Calculated properties

DFT-r2SCAN run on Ni1 Pr3 (space group Pnma), species: O2 finished: energy given off on taking up O2 = 11.78 eV per molecule, mass that the first step takes up as O2 = 2.5 %
DFT-r2SCAN run on LaPd3Pt2 (space group Cmmm), species: O2 finished: energy given off on taking up O2 = 7.44 eV per molecule, mass that the first step takes up as O2 = 0.9 %
DFT-r2SCAN run on trinickel boride (space group Pnma), species: O2 finished: energy given off on taking up O2 = 7.19 eV per molecule, mass that the first step takes up as O2 = 12.8 %